First-principles data

[DFT (r2SCAN)] TiNbMnCo (P4mm): density of states at the Fermi level = 0.67 per eV per atom
[DFT (r2SCAN)] Y2NiP2 (P63/mmc): density of states at the Fermi level = 0.31 per eV per atom
[r2SCAN+rVV10] Cs3Sc2US6 (C2/m): density of states at the Fermi level = 0.16 per eV per atom
[DFT (r2SCAN)] Sr2YPt4In3 (P-4m2): density of states at the Fermi level = 0.51 per eV per atom
[r2SCAN+U] CdFeSnO4 (Imma): density of states at the Fermi level = 0.042 per eV per atom
[DFT (r2SCAN)] Sr3Cu2P4 (C2/m): density of states at the Fermi level = 0.12 per eV per atom
[DFT (r2SCAN)] CaLaPd4Si4 (P4/mmm): density of states at the Fermi level = 0.51 per eV per atom
[DFT (r2SCAN)] Sr3Pt2Sn3 (C2/m): density of states at the Fermi level = 0.49 per eV per atom
[DFT (r2SCAN)] Ta6Nb3Pt (P21/m): density of states at the Fermi level = 0.91 per eV per atom
[DFT (r2SCAN)] ThTcAl (Pnma): density of states at the Fermi level = 0.43 per eV per atom
[DFT (r2SCAN)] ScMn6Al6 (Imm2): density of states at the Fermi level = 0.46 per eV per atom
[DFT (r2SCAN)] Er5Pt3 (P63/mcm): density of states at the Fermi level = 0.81 per eV per atom